DFT results

[r2SCAN+rVV10] ordered FrI0.6Br0.2Cl0.2 (space group P4mm): energy of formation = -1.88 eV per atom
[r2SCAN+rVV10] MgPb2F6 (space group P-3m1): energy of formation = -2.98 eV per atom
[r2SCAN+U] FeNi3LiO5 (space group Cm): energy of formation = -1.51 eV per atom
[r²SCAN] LaNi2Sn2 (space group I4/mmm): energy of formation = -0.53 eV per atom
[r2SCAN+rVV10] NbAlO4 (space group Cmcm): energy of formation = -2.99 eV per atom
[r²SCAN] La2ZnAl3 (space group R-3m): energy of formation = -0.50 eV per atom
[r²SCAN] MnSrPF (space group P4/nmm): energy of formation = -2.26 eV per atom
[r2SCAN+rVV10] PdNiCs4O4 (space group C2/m): energy of formation = -1.13 eV per atom
[r²SCAN] Ti3CuS6 (space group R-3): energy of formation = -1.37 eV per atom
[r²SCAN] zinc-blende InN: energy of formation = -0.09 eV per atom [measured: InN (wurtzite, P63mc): formation enthalpy -21 kJ/mol (298 K)]
[r²SCAN] CIPS (CuInP2S6) (space group Cc): energy of formation = -0.45 eV per atom
[r²SCAN] Ca3Pa2Si10 (space group R-3m): energy of formation = -0.36 eV per atom